Compound  Space group  System  Theory  Remark  Result
Sr2Ag2In  C2/c  -  r2SCAN  -  N(E) within ~0.2 eV of EF 0.587 states/eV per atom
MgO4Ru  -  thin (001)-oriented layer, film thickness ~10 Å, plane indexed on the ordered lattice, S replacing the outermost O atoms  HSE06  doubtful  computed bandgap energy 0.72 eV
MnTa2W  Fm-3m  Cr_W center, 25% Cr substitution  r2SCAN  -  N(E) within ~0.4 eV of EF 0.688 states/eV per atom
Tl2O2ClBr  Pmm2  sheet, 2 layers  HSE06+D3  -  cleavage energy 0.16 J/m2